Simulation summary

Compound, Space group, Case, Theory, Remark, Result
amorphous ternary oxide containing gallium and zinc in a mole ratio of 1 to 5, -, "O atom (bonded to 1 Ga and 3 Zn; 3.93 Å from the defect) at an O vacancy holding one H (charge -1; as H on metal; the missing O was bonded to 1 Ga and 3 Zn; nearest metals Ga at 1.6 Å, Zn at 1.7 Å, Zn at 2.1 Å, Zn at 2.2 Å and Zn at 3.0 Å)", LAK on r2SCAN geometries, "such values missed their lab check; a learned potential made the glass; it may ionize in a larger cell; metals trap two of the electrons, and in HSE06 such forms are almost never as stable as charge +1", electric quadrupole coupling constant C_Q of the O-17 nucleus -3.50 MHz
HfZrO4, Pc, "Ta on Hf's site next to interstitial H, net spin 1 μB at charge +1 and 0 μB at charge 0, in a metastable form at charge +1", DD-r2SCAN, one charge is never the lowest (negative U); a lower electronic state was found; one vibration describes it poorly; such values missed their lab check, "electron–phonon coupling strength (Huang–Rhys factor) in charge state +1, from the geometry of charge state 0 31; effective phonon energy ħΩ in charge state +1, along the +1/0 configuration coordinate 80 meV; electron–phonon coupling strength (Huang–Rhys factor) in charge state 0, from the geometry of charge state +1 48; effective phonon energy ħΩ in charge state 0, along the +1/0 configuration coordinate 64 meV"
amorphous In-Zn oxide (In:Zn = 2:1), -, "In atom (neighbours O at 2.04, 2.12, 2.14 and 2.36 Å; H at 1.81 Å; nearest metal In at 3.09 Å; 1.81 Å from the defect) at an O vacancy holding one H (charge +1; as H on metal; the missing O was bonded to 3 In; nearest metals In at 2.0 Å, In at 2.3 Å, In at 2.4 Å, In at 3.1 Å and In at 3.2 Å)", r2SCAN ΔSCF, "not checked against measurements; a learned potential made the glass; the structure isn't a minimum in HSE06; without the cell's charged background, about 0.2 eV higher per unit of positive charge", ΔEB(In 3d) with respect to the pristine-film In average 0.52 eV
β-Si3N4(0001) with a mixed termination of 6.0 NH2 nm⁻² and 6.0 NH nm⁻², -, "etch step (*N)2(*NH)Hf(NH2) + HF(g) → (*N)2(*NH)HfF + NH3(g) (HF replacing NH2; Hf in place of the reacting Si atom; the site also has a dative bond to *NH), computational cell spanning 1.50 nm² in the surface plane", HSE06-D3(BJ)//r2SCAN+rVV10, not checked against measurements; a proton is already shared or passed in the adsorbed state, initial-state adsorption energy Ead (negative for binding) -1.00 eV
4H-SiC, -, "O_C–Al_Si center, global-minimum configuration found for each charge state", DFT-HSE06, not checked against measurements, "(1-/0) defect level above the top of the valence band 2.88 eV; pressure dependence of the (0/-1) level above EV, d(ET − EV)/dP 8 meV/GPa; rate of change with pressure of EC − ET for the (0/-1) level -6 meV/GPa"
alpha-quartz SiO2, -, "Zr_Si–S_O center, charge +1, spin 1/2, about C1 symmetry, nucleus: O with 1 Si at 1.61 Å and 1 Zr at 1.90 Å, 2.91 Å from the atom with the most spin", DFT-HSE06, -, ¹⁷O HFC principal value Aii (lowest in magnitude) -1.08 MHz; principal component of A(¹⁷O) with the second-largest magnitude -1.23 MHz; ¹⁷O HFC principal value Aii (greatest in magnitude) -9.61 MHz; A_iso^core(¹⁷O) 2.09 MHz
interstitial Ca in a-SiCN:H with 21 at.% H, -, "defect charge +2, EF at mid-gap, mean over cells (lowest-energy site in each)", HSE06 on r2SCAN geometries, not checked against measurements; the glass is a bond-switching model; the guest binds to a flaw of the glass in some cells; the glass settled further in some cells, formation energy with μ_Ca set to the energy of an isolated Ca atom -3.77 eV
cubic SrTiO3, -, Ar_i, DFT-HSE06, the guest may have taken a host atom's site, "d_min(Ar–Ti), q = 0 2.43 Å"
Al2O3/Al0.25Ga0.75N(0001), -, Al atom (bonded to 3 N at 1.90 to 1.99 Å and 1 Ga at 2.72 Å; 1.8 Å from the defect's centre; 3.7 Å into the Al0.25Ga0.75N from the interface at the Ga face (0001) of Al0.25Ga0.75N) at an N vacancy (charge -1; 4.0 Å into the Al0.25Ga0.75N from the interface at the Ga face (0001) of Al0.25Ga0.75N) in a stack, DFT-HSE06, one small model of the interface; the glass has partly ordered, IAO-derived net atomic charge q(Al) in the ground state 0.84 e
cassiterite (SnO2), -, "In_Sn–In_Sn center, charge -1, spin 1/2, about Cs symmetry, nucleus: In with 6 O at 2.09 to 2.25 Å, part of the defect, 2.25 Å from the atom with the most spin", r2SCAN on HSE06 geometries, -, indium-115 quadrupole coupling constant eQV_zz/h 132 MHz; atomic spin population (Voronoi partitioning) -0.005 electrons
second intermediate in the aqueous cleavage of the Si-N bond of SiF2-NH in the ring SiF2NH(SiH2NH)2 (a cluster model of silicon nitride) by water (helped by H3PO4), -, "3 further explicit waters, etchant at 1 mol/L, associative path; at this point: adduct", ωB97M-V/SMD//B3LYP-D4, -, Wiberg bond order between the central Si and the leaving N 0.77; IAO partial charge of the central Si 1.91 e; q_IAO(leaving N) -1.18 e; Wiberg index of the Si–O bond just formed 0.46
the gas-phase dissociation ZnMePh → ZnMe + Ph, -, -, CCSD(T)//ωB97X-D3(BJ), not checked against measurements, bond cleavage energy at 0 K 3.76 eV
"Si dangling bond with three O back-bonds near the nitrided SiO2/Si0.75Ge0.25(110) interface, with the Si0.75Ge0.25 strained to Si", -, "6.1 Å into the amorphous SiO2 from interface 1, total charge 0, reaction: Si• + HF → Si-F + H", DFT-r2SCAN, "one path at one site in one model; the released atom ends up bonded, not free; not checked against measurements", "activation energy for the reverse reaction, Ea,r 2.60 eV"
gas-phase reaction of GaF3 with (CH3)3CNH2 to form Ga((CH3)3CNH)F2 by proton transfer and HF elimination, -, -, collision-limit rate theory on ωB97M-V//ωB97X-D3(BJ), "this method missed its lab check on rates; no saddle was found, and the real rate may be far lower; the pair may be trapped as a complex", upper limit to log10 of the reaction efficiency k/k_coll at 100 °C (high-pressure limit) -3.0; upper limit to log10 of the reaction efficiency k/k_coll at 200 °C (high-pressure limit) -2.5; upper limit to log10 of the reaction efficiency k/k_coll at 300 °C (high-pressure limit) -2.2; upper limit to log10 of the reaction efficiency k/k_coll at 400 °C (high-pressure limit) -2.0
reaction Al(CH3CH(CH2)CH3)(hfac)* → Al(hfac)* + CH3CH(CH2)CH3* on Al/Cu-terminated θ-CuAl2(101), -, hfac: hexafluoroacetylacetonate, harmonic transition-state theory on optB88-vdW//rev-vdW-DF2, the same calculation in rev-vdW-DF2 missed its lab check on barriers, "log10 k_fwd (s⁻¹) at 200 °C 3.1; log10 k_fwd (s⁻¹) at 300 °C 4.8; log10 k_fwd (s⁻¹) at 400 °C 6.0; log10 of the reverse rate constant in s⁻¹ at 300 °C, per site at unit coverages 9.8"
HCOOH(ads) → HCO(ads) + OH(ads) on EtCp-precovered Ru(10-15) (1.8 (EtCp) per nm²), -, 1.69 nm² of surface per periodic cell, RPBE//rev-vdW-DF2, any barrier to entering the layer is left out, "transition-state level on the energy profile, with the gas-phase reactant as zero 0.22 eV"
cubic Mo, "Im-3m, #229", "interstitial-substitutional H-S pair (S on the Mo site), 108-site cell, 2.95 Å separation, no common host neighbours, H with 4 Mo neighbours", DFT-r2SCAN, -, off-center displacement of S 0.32 Å
germanium dangling bond back-bonded to three germanium atoms near the interface of Al2O3 with Ge(001), -, "0.7 Å into the Ge from interface 1, the upper (001) face of Ge against Al2O3, total charge 0, reaction: Ge-H + H2O → Ge-OH + H2", r2SCAN+rVV10, "one path at one site in one model; an end point may not be fully relaxed; more than one step, with one saddle converged; not checked against measurements", E(TS) w.r.t. isolated passivated site (q = 0) + gas-phase H2O 1.14 eV
amorphous ternary oxide containing indium and zinc in a mole ratio of 1 to 1, -, "Zn atom (bonded to 4 O and 1 H; to 4 O without the defect; 1.83 Å from the defect) at interstitial H (charge -1; as H on metal; nearest metals Zn at 1.7 Å, Zn at 1.8 Å, Zn at 2.8 Å, Zn at 3.1 Å and In at 3.5 Å)", DFT-r2SCAN, "not checked against measurements; a learned potential made the glass; usually not the lowest form at this charge; without the cell's charged background, about 0.2 eV higher per unit of positive charge; with the core hole its sign may differ", initial-state Zn 1s binding energy relative to the average for zinc in the defect-free film 0.07 eV; defect-induced initial-state shift in the Zn 1s binding energy of the same atom -0.01 eV
cubic BN (F-43m) doped with Sn on 6.25% of the B sites (5.3×10²¹ cm⁻³), -, "periodic dopants in charge state q = 0, undoped lattice parameters from r2SCAN, w/o SOC", HSE06 on r2SCAN geometries, this method missed its lab check, "electron optical mass (pristine host, rigid-band model, same carrier concentration) 0.468 m_e; unscreened intraband plasma energy ħω_p of the dopant-free host with the Fermi level rigidly shifted to the same electron density 3.96 eV"
0.5 ML O(3-fold hollow)/W(110)-(2×1), -, "Cl atom (in Cl3Ti; bonded to Ti) of the adsorbed product of the step TiCl4 → TiCl3* + Cl*, adsorbed at an areal density of 0.88/nm²", RPBE ΔSCF on r2SCAN+rVV10 geometries, not checked against measurements; the product may have lower forms, "BE(Cl 2p3/2) + Φ(adsorbate-free surface) − BE(Cl 2p3/2, Cl bonded to Ti in TiCl4 gas) -2.74 eV"
3/4-ML Cl-covered GaN(0001) (ML = one Cl per top Ga), -, "reaction Ga(NH2)* + Cl* + NH3(g) → Ga(NH2)2* + HCl(g) at a top Ga atom (originally bonded to 3 N and 2 Cl), simulation cell with a 1.05 nm² cross-section parallel to the surface", rev-vdW-DF2//r2SCAN+rVV10, not checked against measurements; a state may be metastable; the polar slab has an unscreened field, reaction energy of the ligand's uptake 0.64 eV
hydroxylated monoclinic ZrO2(001) (bridging OH density 7.5 nm⁻²), -, "band of the Si-O stretch of O bonded to Si and two Zr (mixed with the skeletal bend at Si bonded to three C and O; one mode per cell) at the reacting site after the step O-H* + SiMe3(NMe2) → O-SiMe3* + HNMe2, cell covering 1.1 square nanometres", rev-vdW-DF2, such values missed their lab check in r2SCAN+rVV10; the product may have lower forms, harmonic vibrational wavenumber ν̃ 858 1/cm
adsorbed RuO4 on an unsupported WS2 monolayer, -, molecularly adsorbed at 0.72 per nm², ωB97M-V//r2SCAN+rVV10, not checked against measurements, "energy of adsorption, negative when adsorption is favorable -0.39 eV"
C2H5 adsorbate on Ir(111) precovered with acetylacetonate (acac) at an areal density of 3.1 nm⁻², -, "1.61 nm² cell, acac: acetylacetonate", rev-vdW-DF2, "the layer rearranges into a higher form than its reference, and a lower one may exist; the layer has a lower arrangement that the search missed; the search may have missed a lower arrangement of the layer", q_Bader(ads) -0.14 e; ΔWF on adsorption 0.05 eV; highest adsorbate normal-mode frequency (harmonic approximation) 3087 1/cm
"aqueous conversion of [Zn(CH2N5)(OH)(H2O)3] (trigonal bipyramidal, singlet, ligand bound by 1 ring N) to [Zn(CH2N5)(OH)(H2O)2] (tetrahedral, singlet, ligand bound by 1 ring N)", -, "balanced by liquid water; ligand, in any protonation state: 5-aminotetrazolate", ωB97M-V/SMD//B3LYP-D4 with 12 explicit outer waters and a learned potential's vibrations, not checked against measurements; unsure by about 10 kJ/mol, standard Gibbs free energy change at 25 °C 8.0 kJ/mol
amorphous ternary oxide containing indium and gallium in a mole ratio of 1 to 1, -, "Ga atom (neighbours O at 1.84, 1.85, 1.86 and 1.91 Å; nearest metal In at 2.92 Å; 3.78 Å from the defect) at an O vacancy holding one H (charge 0; as H on metal; the missing O was bonded to 1 In and 2 Ga; nearest metals Ga at 2.0 Å, Ga at 2.3 Å, In at 2.4 Å, In at 2.7 Å and In at 3.5 Å)", LAK on r2SCAN geometries, a learned potential made the glass; this form is never the stable one in HSE06, local s spin magnetization inside the PAW sphere 0.004 electrons; np↑ − np↓ within the atomic PAW sphere 0.007 electrons; atomic d spin population ρd within the PAW radius 0.001 electrons
polar orthorhombic (Pca21) HfO2 with In on 6.25% of the cation sites and compensating vacancies on 1.56% of the O sites, -, "clamped to the polar phase's (001) plane at +2% biaxial strain, in its own lowest orientation, one quasi-random Hf30In2O63 cell", r2SCAN+rVV10, -, volume per cation site 34.00 Å3; mean in-plane stress (tensile positive) 6.1 GPa
bixbyite In2O3, -, "Tc_In, at the In site with 6 O neighbors (average distance 2.18 Å), spin moment 2 μB in the +2 charge state and 3 μB in the +1 charge state, with the +2 charge state in a metastable structure", DD-r2SCAN, "the host also self-traps holes; such barriers missed their lab check, and real ones can be far lower", Marcus barrier for hole capture in charge state +1 0.01 eV
"restructured hexagonal La2O3(0001) surface, hydroxylated with OH groups, onto which 5.0 HCl per nm² have been adsorbed", -, simulation cell with a 1.20 nm² cross-section parallel to the surface, r2SCAN+rVV10, "a rebuilt layer, which a real surface needn't reach", "vacuum potential energy step change from the unmodified surface, relative to the deep-slab potential 0.92 eV"
reaction Co(acac)3* → Co(acac)2* + acac* on Si-terminated CoSi2(111) precovered with 16.1 Si per nm², -, "1.49 nm² cell, acac: acetylacetonate", RPBE//rev-vdW-DF2, "the barrier may be far too high, as the path may not begin at the reactant's lowest pose; DFT didn't follow the whole path; it binds differently on the clean surface; the clean surface's value is doubtful", "transition-state destabilization relative to the clean surface, both energies referenced to the gas (positive = less stable) 0.35 eV"
Si, -, "Sn_Si–N_Si center, total spin moment of 1 μB in the 0 charge state and 0 μB in the -1 charge state", HISS, such values missed their lab check, "vertical optical ionization energy, electron to the conduction band, initial charge state -1 0.49 eV; vertical transition energy for radiative hole capture, initial charge state -1 0.94 eV; vertical photoionization energy for hole emission from charge state 0 1.42 eV"